DFT results

| Crystal | System | Method | Remark | Segregation energy from its most stable site in bulk Cu (negative if bound) (most stable site) [eV] |
|---|---|---|---|---|
| N at the [1-10]-tilt Σ11 (332) symmetric grain boundary in fcc Cu | areal solute density 0.83 atoms/nm² | PBEsol | the same calculation in r2SCAN missed its lab check | -0.75 |